trigonal ZrW3Se7Te in P3m1, No. 156 by MS1 (remark: doubtful: it includes the strain energy of another functional's geometry) → formation energy -0.56 eV per atom
tetragonal BeAg2GeS4 in I-42m, No. 121 by DFT-PBEsol → formation energy -0.41 eV per atom
hexagonal ZrNbGaC in P-6m2, No. 187 by DFT-PBEsol → formation energy -0.72 eV per atom
rhombohedral LiInGe2O6 in R3, No. 146 by DFT-r2SCAN → formation energy -1.82 eV per atom
hexagonal ScHf5 in P-62m, No. 189 by DFT-PBEsol → formation energy -0.02 eV per atom
tetragonal LuAgOSe in P4/nmm, No. 129 by DFT-r2SCAN → formation energy -2.10 eV per atom
monoclinic Rb2AuLiSe2 in C2/m, No. 12 by MS2 (remark: doubtful: it includes the strain energy of another functional's geometry) → formation energy -0.94 eV per atom
cubic Au3As in Pm-3m, No. 221 by r²SCAN+SOC → formation energy 0.44 eV per atom
tetragonal AgIn in P4/nmm, No. 129 by AM05 → formation energy 0.02 eV per atom
tetragonal Zr3V3C5N in P4/mmm, No. 123 by DFT-PBEsol → formation energy -0.63 eV per atom
monoclinic Zn2MoWS8 in P2, No. 3 by r²SCAN+rVV10 → formation energy -0.54 eV per atom
monoclinic Na2TlInBr4 in P2/m, No. 10 by DFT (LDA) (remark: doubtful: it includes the strain energy of another functional's geometry) → formation energy -1.30 eV per atom
Ti3N2 in R-3c by PET-OMat-S (machine-learned potential) → formation energy -1.51 eV per atom
tetragonal Hf2NbAu in P4/mmm, No. 123 by RPA@r²SCAN → formation energy -0.25 eV per atom
tetragonal TiZrCu in I4mm, No. 107 by DFT-PBEsol → formation energy -0.12 eV per atom
orthorhombic FeNiSi8 in Cmmm, No. 65 by DFT-PBEsol → formation energy -0.24 eV per atom
hexagonal Hf4InGaC2 in P-6m2, No. 187 by r²SCAN+D3(BJ) → formation energy -0.87 eV per atom
monoclinic Pb2HgSnSe4 in P2/m, No. 10 by rVV10 → formation energy -0.41 eV per atom
rhombohedral BaRhSi2 in R-3m, No. 166 by DFT-PBEsol → formation energy -0.69 eV per atom
tetragonal AgZn2AlSe4 in I-42m, No. 121 by PET-OMAD-S (machine-learned potential) → formation energy -0.62 eV per atom
Ca2Y6Ga3Si in I4mm by r²SCAN+SOC → formation energy -0.40 eV per atom
orthorhombic Hf2Zn3Ga in Pmm2, No. 25 by r²SCAN+SOC (remark: doubtful: it includes the strain energy of another functional's geometry) → formation energy -0.36 eV per atom
rhombohedral Li2MgCdN2 in R3m, No. 160 by PET-OMat-S (machine-learned potential) → formation energy -0.34 eV per atom
orthorhombic Cd5S2Se3 in Imm2, No. 44 by DFT-r2SCAN → formation energy -0.78 eV per atom
trigonal SrMn2Sb2 in P-3m1, No. 164 by PET-OMat-S (machine-learned potential) (remark: not the ground state; doubtful: it relaxed to a cell whose proportions differ from the given one's by over 8%) → formation energy -0.22 eV per atom
orthorhombic V6Mo3Al2Zn in Immm, No. 71 by r²SCAN+SOC → formation energy -0.12 eV per atom
triclinic trizinc divanadate in P-1, No. 2 by DFT-HSE06 → formation energy -2.02 eV per atom
triclinic K4NiP2S8 in P-1, No. 2 by WC (remark: doubtful: it includes the strain energy of another functional's geometry) → formation energy -0.85 eV per atom
tetragonal NiAu4In in P4/mmm, No. 123 by r²SCAN+rVV10 → formation energy 0.00 eV per atom
trigonal Ti2SSe3 in P-3m1, No. 164 by rVV10 → formation energy -1.17 eV per atom
TiIn3 in I4/mmm by MACE-MPA-0 (machine-learned potential) → formation energy -0.03 eV per atom
orthorhombic YAgS2 in Pmm2, No. 25 by DFT-PBEsol → formation energy -1.30 eV per atom